Simulation summary

Crystal & Symmetry & System & Method & T_N from exchange constants fitted to spin-configuration energies [K] \\
\hline
CsFeO$_{2}$ & #122 & transition: Néel & r2SCAN+U fit to orders, Monte Carlo & 845 \\